We ran DFT-r2SCAN on Br on O's site in MgO in Fm-3m (charge +1) and found that its Br–Mg distance to the 6 nearest Mg neighbors is 2.36 Å and its stretching force constant between bromine and each of its 6 nearest magnesium atoms is 7.6 eV/Å².